Calculated properties

r²SCAN+rVV10 gives Ba2P2S6 [P21/c] (at 300 K) a phonon frequency below which 50% of the heat is carried of 28 cm^-1 and a phonon frequency below which 90% of the heat is carried of 66 cm^-1.
r²SCAN+rVV10 gives Zn2GeTe4 [I-42m, No. 121] (for T = 300 K) a phonon frequency below which 50% of the heat is carried of 30 cm^-1 and a phonon frequency below which 90% of the heat is carried of 63 cm^-1.
r²SCAN+rVV10 gives Nb4SiTe4 [Pbam] (at 600 K) a phonon frequency below which 50% of the heat is carried of 44 cm^-1 and a phonon frequency below which 90% of the heat is carried of 169 cm^-1.
r2SCAN predicts that BaMn2P2 [I4/mmm, No. 139] (for T = 600 K) has a phonon frequency below which 50% of the heat is carried of 61 cm^-1 and a phonon frequency below which 90% of the heat is carried of 158 cm^-1.
r²SCAN+U+rVV10 gives K2Ni(CO3)2·4H2O [P21/c] (at 300 K) a phonon frequency below which 50% of the heat is carried of 41 cm^-1 and a phonon frequency below which 90% of the heat is carried of 149 cm^-1.
r²SCAN+U gives elpasolite Rb2NaCrF6 (for T = 300 K) a phonon frequency below which 50% of the heat is carried of 54 cm^-1 and a phonon frequency below which 90% of the heat is carried of 124 cm^-1.
r2SCAN gives K3NpO4(O2) [P2_1/c, No. 14] (for T = 300 K) a phonon frequency below which 50% of the heat is carried of 42 cm^-1 and a phonon frequency below which 90% of the heat is carried of 540 cm^-1.
r²SCAN+rVV10 gives GaS (gallium(II) sulfide) [P-6m2, No. 187] (for T = 300 K) a phonon frequency below which 50% of the heat is carried of 70 cm^-1 and a phonon frequency below which 90% of the heat is carried of 130 cm^-1.
r2SCAN gives CuBO2 [I-42d, No. 122] (for T = 600 K) a phonon frequency below which 50% of the heat is carried of 305 cm^-1 and a phonon frequency below which 90% of the heat is carried of 740 cm^-1.
r2SCAN predicts that Tm2O2(CN2) [P-3m1, No. 164] (for T = 600 K) has a phonon frequency below which 50% of the heat is carried of 76 cm^-1 and a phonon frequency below which 90% of the heat is carried of 177 cm^-1.
r2SCAN gives Ca11(CN2)2N6 [P4_2/mnm, No. 136] (for T = 300 K) a phonon frequency below which 50% of the heat is carried of 107 cm^-1 and a phonon frequency below which 90% of the heat is carried of 258 cm^-1.
r²SCAN+rVV10 gives ordered Mg0.5Zn0.5Se [R3m, No. 160] (for T = 300 K) a phonon frequency below which 50% of the heat is carried of 51 cm^-1 and a phonon frequency below which 90% of the heat is carried of 95 cm^-1.